Computed values

A surface Al atom (bonded to F and 3 N; 1.7 Å below the adsorbate-free surface's top heavy atom) beside intact adsorbed InMe3 on AlN(0001) surface with three F atoms per four surface Al atoms (adsorption density 1.00 nm⁻²) was studied in HSE06 ΔSCF on r²SCAN+rVV10 geometries (remark: its lab check passed, but had no case like this; the slab has an unscreened polarization field; partly dissociated, with a bond stretched by over 18%; the slab's own field lowers the top's lines by roughly 0.55 eV against the substrate's; its calibration, in a metal, may not carry over; at best metastable, as a reacted form is lower; a bond of the surface opens), where its Al 2p3/2 core ionization energy (relative to the vacuum level of the surface with no adsorbate, calibrated using one experimental peak) equals 79.58 eV.
A surface Al atom (bonded to 8 Al, and to Co of the adsorbate; 0.2 Å above the adsorbate-free surface's top heavy atom) beside the adsorbed product of the step CoCp2 → Co(C5H5)* + C5H5* on adsorbate-free Al (111) facet (adsorption density 0.91 nm⁻²) was studied in RPBE ΔSCF on r²SCAN+rVV10 geometries (remark: its lab check passed, but had no case like this; the product may have lower forms), where its BE(Al 2p3/2) relative to the Fermi edge with single-line experimental calibration equals 72.86 eV and its Al 2p3/2 CLS relative to the substrate component equals 0.22 eV.
Within r²SCAN ΔSCF on r²SCAN+rVV10 geometries, a surface Al atom (bonded to 6 O, and to Al of the adsorbate; 3.1 Å below the adsorbate-free surface's top heavy atom) beside the adsorbed product of the step O-H* + (O)2AlEt* → (O)3Al* + C2H6 (earlier: AlEt3 monomer binds at O-H and loses Et as C2H6, then the grafted group loses Et as C2H6 to another O-H) on hydroxylated alpha-phase Al2O3 (0001) with 15.3 × 10¹⁴ bridging OH groups per cm² (adsorption density 0.73 nm⁻²) (remark: its lab check passed, but had no case like this; its calibration, in a metal, may not carry over; the product may have lower forms) is found to have an Al 2p3/2 core ionization energy (relative to the vacuum level of the surface with no adsorbate, calibrated using one experimental peak) of 77.64 eV.